First-principles data

With r²SCAN+rVV10 with HSE06 band edges, we obtain for interstitial B in As2Se3 (C2/m) (in the growth that favours it most, with chemical potentials relative to the elements of -0.27 eV for B) (remark: a lower state may be missing; not checked against measurements) a defect formation energy at mid-gap of 0.80 eV. Calculations on the reaction O-SiH2I* + H2O + H2O → O-SiH2(OH)* + HI + H2O (co-reactant's ligand exchange; following O-H* + SiH2I2 → O-SiH2I* + HI; the grafted Si is bonded to one O of the surface) on OH-terminated α-cristobalite SiO2(101), 4.9 single SiOH/nm² (in-plane supercell area 1.63 nm²) with ωB97M-V//r²SCAN+rVV10 with a CCSD(T) cluster correction (remark: r2SCAN+rVV10 missed its lab check on barriers; a higher saddle may lie on the way) yield an Ea from an intermediate of 0.50 eV, an apparent barrier referenced to separated reactants of -0.41 eV, a ΔE‡_rev (referenced to an intermediate) of 0.82 eV and an energetic span δE, max(Ej − Ei) with state j after state i, desorption included of 1.11 eV. With r²SCAN+rVV10 on rescaled rev-vdW-DF2 geometries, we obtain for a single W-for-Al substitution 2.2 Å under the mixed Al–Rh termination of RhAl(110) (remark: the same calculation in rev-vdW-DF2 missed its lab check on pure metals) a reaction energy ΔE for host + W(s) → W-substituted host + Al(s) of 2.90 eV and an E_segr from a like site at 4.3 Å depth to this site (negative if exothermic) of -0.72 eV. With ωB97X-D3(BJ), we obtain for gaseous C2H6⁺ (doublet, cation of: ethane) a Hirshfeld charge per CH3 group of 0.50 e and an integrated spin density per CH3 group (Hirshfeld partitioning) of 0.50.